Mg$_{5}$ZnTe$_{6}$ (magnesium zinc telluride) [P31m] was studied in GGA-PBEsol, where its electron effective mass m* equals 0.16 m0. Within r²SCAN, ScCdInO$_{4}$ (scandium cadmium indium oxide) [Imma] is found to have an electron effective mass m* of 0.28 m0. Within PBE+D3(BJ), Hf$_{4}$SSe$_{7}$ [Cm] (+2.4% biaxial strain in the (100) plane) (remark: doubtful) is found to have an electron effective mass m* of 0.54 m0. Within GLLB-SC, rhombohedral Al$_{4}$C$_{3}$ (+1.6% biaxial strain in the (0001) plane, other dimensions held) (remark: doubtful) is found to have an electron effective mass m* of 0.39 m0. Within GGA-PBE, YScTa2O8 [P2] (-0.8% uniaxial strain along [010]) (remark: doubtful) is found to have an electron effective mass m* of 1.85 m0. Within GGA-PBE, Pb$_{3}$HfZr$_{2}$S$_{9}$ (lead hafnium zirconium sulfide) [Cmmm] is found to have an electron effective mass m* of 0.30 m0. In experiments on Si3N4 (amorphous), the electron mass is 0.5 m_e (film, approximate value). willemite-II Si$_{3}$N$_{4}$ (-1% biaxial strain in the (111) plane) was studied in GFN1-xTB (tight binding), where its electron effective mass m* equals 0.67 m0. BaSrZrTiO$_{6}$ [Pmm2] (-1.5% uniaxial strain along [001]) was studied in GGA-PBE, where its electron effective mass m* equals 0.65 m0. Within GGA-PBEsol, InGa$_{3}$N$_{4}$ (indium gallium nitride) [P3m1] (-1% uniaxial strain along [0001]) is found to have an electron effective mass m* of 0.12 m0. Within mBJ, YLuSi$_{2}$O$_{7}$ [C2/c] is found to have an electron effective mass m* of 2.08 m0. Within PBE+D3(BJ), GaS (gallium sulfide) [R$\bar{3}$m] (-2.4% biaxial strain in the (0001) plane) is found to have an electron effective mass m* of 0.51 m0. Sc$_{2}$GaAlO$_{6}$ (scandium gallium aluminum oxide) [P$\bar{6}$m2] (-1.5% uniaxial strain along [1-100]) was studied in r²SCAN, where its electron effective mass m* equals 0.59 m0. LaBiAl$_{2}$O$_{6}$ (lanthanum bismuth aluminum oxide) [I$\bar{4}$2m] was studied in r²SCAN, where its electron effective mass m* equals 0.31 m0. Within rSCAN, CsRbSnCl6 [F-43m] is found to have an electron effective mass m* of 0.53 m0. LuAlO$_{3}$ (lutetium aluminum oxide) [R3c] (+0.8% biaxial strain in the (0001) plane) was studied in GGA-PBEsol, where its electron effective mass m* equals 0.37 m0. Within GGA-PBE, CsH2SbO4 [P21] is found to have an electron effective mass m* of 0.63 m0. BaSrZr$_{2}$O$_{6}$ (barium strontium zirconium oxide) [Amm2] (+3% shear strain between [010] and [001]) was studied in optB86b-vdW, where its electron effective mass m* equals 0.61 m0. Within PBEsol+U, Mg$_{4}$ZnSe$_{5}$ (magnesium zinc selenide) [I4/m] is found to have an electron effective mass m* of 0.30 m0. Within GGA-PBEsol, HfSnO4 [I41/a] (at 8 GPa) is found to have an electron effective mass m* of 0.39 m0. WO$_{2}$Cl$_{2}$ [Pmc2$_{1}$] (-1% uniaxial strain along [100]) was studied in r2SCAN+rVV10 (remark: doubtful), where its electron effective mass m* equals 0.67 m0. In$_{5}$Al$_{3}$N$_{8}$ (indium aluminum nitride) [C2/m] (+1% biaxial strain in the (010) plane) was studied in r²SCAN, where its electron effective mass m* equals 0.16 m0. Cs2Pb2Cl3IBr2 [Pmm2] (+2% biaxial strain in the (001) plane, other dimensions held) was studied in GGA-PBEsol, where its electron effective mass m* equals 0.24 m0. KBaZrNbO$_{6}$ [F$\bar{4}$3m] (+1.6% biaxial strain in the (001) plane) was studied in LDA (remark: doubtful: the result may have an error that comes from the set-up or the analysis), where its electron effective mass m* equals 0.47 m0. Within revPBE, MgPb2S2Se [Immm] is found to have an electron effective mass m* of 0.24 m0. Mo$_{3}$WS$_{8}$ (molybdenum tungsten sulfide) [Imm2] (+1% uniaxial strain along [100]) was studied in GFN1-xTB (tight binding) (remark: doubtful: it relaxed to a cell whose proportions differ from the given one's by over 8%), where its electron effective mass m* equals 0.82 m0. Ta$_{2}$O$_{5}$ (tantalum oxide) [Cmmm] (+1.6% uniaxial strain along [100]) was studied in GGA-PBE (remark: doubtful), where its electron effective mass m* equals 0.42 m0. Within LDA, In2GaAlO6 [P-6m2] (at 2 GPa) is found to have an electron effective mass m* of 0.25 m0. SrCaTiSnO$_{6}$ [Pmmm] was studied in GGA-PBEsol (remark: doubtful), where its electron effective mass m* equals 1.71 m0. defect chalcopyrite HgGa$_{2}$S$_{4}$ (+2% uniaxial strain along [001], other dimensions held) was studied in PBE+D3(BJ), where its electron effective mass m* equals 0.20 m0. Within GGA-PBE, PbSnF$_{2}$Br$_{2}$ [P4mm] is found to have an electron effective mass m* of 0.41 m0. Measurements on unstrained ZnO (phase not stated) find an electron mass of 0.27 m_e (4 K). Within PBE+D4+U, ZnO (zinc oxide) [F$\bar{4}$3m] (+5.4% shear strain between [001] and [110]) is found to have an electron effective mass m* of 0.19 m0. Within PBE+D3(BJ), Cu$_{2}$GaAlS$_{4}$ (copper gallium aluminum sulfide) [I$\bar{4}$] (+2.25% biaxial strain in the (001) plane) is found to have an electron effective mass m* of 0.17 m0.